Simulation summary

When cubic GaFeGe (F-43m, cubic) is calculated with r²SCAN-L (remark: doubtful: a missing or small moment may come from starting with too little spin, or none), the formation energy from the elements is 0.15 eV/atom.
We ran GGA-PBEsol on hexagonal Al3N2As (P63mc, hexagonal) and found that its formation energy from the elements is -0.76 eV/atom.
We ran DFT-LDA on orthorhombic Al2PtNi2Ca (Cmmm, orthorhombic) and found that its formation energy from the elements is -0.74 eV/atom.
We ran PET-OMAD-S (machine-learned potential) on tetragonal AgCd2Nb (P4/mmm, tetragonal) and found that its formation energy from the elements is 0.04 eV/atom.
We ran HSE06 hybrid DFT on In2B3As2Sb3 (R3m) and found that its formation energy from the elements is 0.24 eV/atom.
We ran AM05 on Zr3Ta6BC2 (C2/m) (remark: doubtful: it includes the strain energy of another functional's geometry) and found that its formation energy from the elements is -0.34 eV/atom.
We ran MACE-MPA-0 (machine-learned potential) on Na2HOCl (P21/m) and found that its formation energy from the elements is -1.64 eV/atom.
When tetragonal CdCu2SiS4 (I-42m, tetragonal) is calculated with DFT-LDA (remark: doubtful: it includes the strain energy of another functional's geometry), the formation energy from the elements is -0.60 eV/atom.
When monoclinic ordered HgS0.25Te0.75 (Cm, monoclinic) is calculated with PET-OMat-S (machine-learned potential), the formation energy from the elements is -0.14 eV/atom.
We ran GGA-PBEsol on tetragonal SnAu2Sc (P4/mmm, tetragonal) and found that its formation energy from the elements is -0.57 eV/atom.
We ran HSE06 hybrid DFT on Sc4RhIn (P4/mmm) and found that its formation energy from the elements is -0.60 eV/atom.
We ran GGA-PBEsol on trigonal HgNaCsF6 (P3m1, trigonal) and found that its formation energy from the elements is -1.73 eV/atom.